DFT results

When the (010) surface plane of RbLiCd₃O₄ (rubidium lithium cadmium oxide) (Cm) (3.7 Å film) is calculated with r2SCAN (remark: doubtful: it includes the strain energy of another functional's geometry), the surface energy is 0.57 J/m².

We ran HSE06 on Mg₄Zn₃HgF₈ (magnesium zinc mercury fluoride) (R3̄m) and found that its density of states within about 0.4 eV of the Fermi level is 0.112 states/eV per atom.

When HfMnIr₂ intermetallic (Fm3̄m) is calculated with r2SCAN (remark: doubtful), the density of states within about 0.4 eV of the Fermi level is 0.254 states/eV per atom.

When Y₄ScSiTe₅ (C2/m) is calculated with r²SCAN+SOC (remark: doubtful: it includes the strain energy of another functional's geometry), the formation energy is -1.49 eV per atom.

We ran r²SCAN+D3(BJ) on Cu₄Al₂InGaO₈ (C2/m) (remark: doubtful: it includes the strain energy of another functional's geometry) and found that its formation energy is -1.81 eV per atom.

When ordered LuSe₀.₇₅S₀.₂₅ (Pm3̄m) is calculated with HSE06, the density of states within about 0.4 eV of the Fermi level is 0.421 states/eV per atom.

We ran r2SCAN on the (110) surface of Fe3CoPt4 (P4/mmm) (9.5 Å film) and found that its density of states within about 0.2 eV of the Fermi level is 0.749 states/eV per atom, its spin polarisation near the Fermi level is -52.81 % and its largest spin moment on one atom is 3.459 μB.

When a thin film exposing the (100) face of LaAuGaAl₂ intermetallic (about 9 Å thick ({100} on the underlying tetragonal axes), with Sn for the outermost Al) is calculated with PBEsol, the mean distance to the nearest neighbour is 2.699 Å, the height between the outermost atoms is 7.398 Å and the distance from a replaced site to the nearest atom of the rest of the film is 2.689 Å.

We ran rVV10 on P substituting for S in AgHS (Aem2) (1 in 8) and found that its lattice constant a is 4.873 Å, its lattice constant b is 7.421 Å, its lattice constant c is 6.121 Å, its mean distance from the doped site to its nearest neighbour is 1.423 Å and its change in volume per atom is -2.115 %.

We ran PBEsol on SrMg₆Sn₂ intermetallic (P4/mmm) (remark: doubtful) and found that its density of states within about 0.4 eV of the Fermi level is 0.378 states/eV per atom.

When HgZn₄Se₂S₂Te (Pm) is calculated with r2SCAN, the formation energy is -0.68 eV per atom.

When the (100) surface plane of MgScHf intermetallic (P4/nmm) (9.5 Å film) is calculated with PET-OMat-S (machine-learned potential), the surface energy is 1.23 J/m².

When HfZr4Ag (P4/mmm) is calculated with r2SCAN, the lattice constant a is 3.192 Å, the lattice constant c is 12.99 Å, the density is 8.169 g/cm³, the mean distance to the nearest neighbour is 3.103 Å and the shortest distance between two atoms is 3.030 Å.

We ran PBEsol on the (112̄0) surface plane of Co₂Al₅ intermetallic (R3̄m) (6.9 Å film) and found that its net magnetic moment is 0.25 μB per atom.

When LaNi₂Al₅ intermetallic (Immm) is calculated with PBEsol, the volume is 16.8 Å³ per atom.

We ran PET-OMAD-S (machine-learned potential) on TiV3 (Cmcm) and found that its shear modulus (Hill average) is 31.35 GPa, its Young's modulus (Hill average) is 87.75 GPa, its Poisson's ratio (Hill average) is 0.399, its longitudinal speed of sound in a polycrystal is 5.558 km/s, its transverse speed of sound in a polycrystal is 2.276 km/s and its elastic Debye temperature is 320.0 K.